crystal  symmetry  system  theory  result
Cr₃Te₂Se₂  C2/m  -  r2SCAN  density of states within about 0.2 eV of the Fermi level 0.322 states/eV per atom; spin polarisation near the Fermi level 99.76 %; shear modulus (Hill average) 28.93 GPa; Young's modulus (Hill average) 73.70 GPa; largest spin moment on one atom 3.640 μB; Poisson's ratio (Hill average) 0.274
ZrSeTe  P3m1  +2.4% biaxial strain in the (0001) plane  rev-vdW-DF2  density of states within about 0.2 eV of the Fermi level 0.243 states/eV per atom; energy relative to the unstrained cell 9.959 meV/atom; mean in-plane stress, positive in tension 2.220 GPa